As4 Mg2 Si1 Sn1 (No. 82); HSE06; density: 4.046 g/cm^3; average distance from each atom to its closest neighbor: 2.455 Å; unit-cell parameter a: 5.988 Å; lattice constant c: 11.33 Å; average nearest-neighbor distance around Si (CN = 4): 2.358 Å; average nearest-neighbor distance around Sn (CN = 4): 2.610 Å
CaY2Cu (P4/mmm), neutral Cu vacancy, 32-atom cell; r²SCAN; average nearest-neighbor outward relaxation at the defect site: -0.003 Å; largest displacement of a host atom: 0.026 Å